{"compound": "baddeleyite-type hafnium(IV) oxide", "system": "(001) face, t_film = 5.2 Å", "method": "DFT (PBE)", "calculated bandgap energy [eV]": 4.31, "lab value": "bulk HfO2 (monoclinic, P21/c): band gap 5.8 eV"}
{"compound": "Ag6AsPO8", "space_group": "P23, No. 195", "method": "DFT (PBE)", "calculated bandgap energy [eV]": 0.00}
{"compound": "PtSTe", "space_group": "P63mc, No. 186", "system": "freestanding sheet, 5-layer", "method": "DFT-LDA", "calculated bandgap energy [eV]": 0.00}
{"compound": "NbSiC2", "space_group": "P63mc, No. 186", "system": "(11-20) face, t_film = 6.4 Å", "method": "DFT (PBE)", "calculated bandgap energy [eV]": 0.52}